Within r2SCAN+rVV10, the (1 0 -2) surface of GeAsTe3 (P21/m) is found to have a surface energy of 0.29 J m-2.

The (301) surface of Nb4NiGe (I422) (no spin) was studied in r2SCAN meta-GGA, where its surface energy equals 2.63 J m-2.

Within r2SCAN meta-GGA, the (1 0 1) surface of D022 titanium trialuminide (I4/mmm) is found to have a surface energy of 1.88 J m-2.

Within r2SCAN meta-GGA, the (201) surface of MnCo2Al4 (P4/mmm) is found to have a surface energy of 2.07 J m-2.

The (001) surface of SrSeO4 (I41/a) was studied in r2SCAN+rVV10, where its surface energy equals 0.62 J m-2.

Within r2SCAN+rVV10, the (1 1 0) surface of silicon monotelluride (Pnma) is found to have a surface energy of 0.20 J m-2.

Within r2SCAN meta-GGA, the (11-20) surface of Sc3CuAl3Si2 (P-62m) is found to have a surface energy of 1.46 J m-2.

The (011) surface of Hf4O (Cmce) was studied in r2SCAN meta-GGA, where its surface energy equals 2.18 J m-2.

The (10-11) surface of LaAu3Si2 (P6/mmm) was studied in r2SCAN meta-GGA (remark: perhaps lowered by a distortion), where its surface energy equals 0.73 J m-2.

The (1 0 0) surface of Cs2TeSe3 (P21/c) was studied in r2SCAN+rVV10, where its surface energy equals 0.18 J m-2.

Within r2SCAN+rVV10, the (11-21) surface of SrPt5 (P6/mmm) is found to have a surface energy of 1.91 J m-2.

The (100) surface of LiRu2Si (Fm-3m) was studied in r2SCAN meta-GGA, where its surface energy equals 1.98 J m-2.

Within r2SCAN meta-GGA, the (0 0 1) surface of ZrTa3C4 (I4/mmm) is found to have a surface energy of 1.68 J m-2.

Within r2SCAN meta-GGA, the (0001) surface of LiTaO2 (P63/mmc) (remark: may be polar) is found to have a surface energy of 2.17 J m-2.

The (10-11) surface of SrGeTeO6 (P312) was studied in r2SCAN meta-GGA (remark: may be polar), where its surface energy equals 1.04 J m-2.

Within r2SCAN meta-GGA, the (2 0 1) surface of La2Rh2Sn (P4/mbm) is found to have a surface energy of 0.87 J m-2.

Within r2SCAN meta-GGA, the (1 1 2) surface of Ta5Ga3 (I4/mcm) is found to have a surface energy of 2.49 J m-2.

Within r2SCAN meta-GGA, the (01-12) surface of LiMgAlMo3O12 (R-3) (remark: may be polar) is found to have a surface energy of 0.94 J m-2.

The (10-11) surface of Ga3O3(AsO4) (R3m) was studied in r2SCAN+rVV10 (remark: may be polar), where its surface energy equals 1.57 J m-2.

Within r2SCAN meta-GGA, the (131) surface of K2HfTe3 (C2/m) is found to have a surface energy of 0.20 J m-2.

The (2 2 1) surface of A15 triniobium germanide was studied in r2SCAN meta-GGA, where its surface energy equals 2.07 J m-2.

The (0 0 1) surface of tetragonal dizinc titanate was studied in r2SCAN+rVV10, where its surface energy equals 1.28 J m-2.

Within r2SCAN meta-GGA, the (11-20) surface of Zn3ScAlO6 (R3m) is found to have a surface energy of 1.29 J m-2.

Within DFT (PBEsol), the (110) surface of AuTl8 (I4/mmm) is found to have a surface energy of 0.29 J m-2.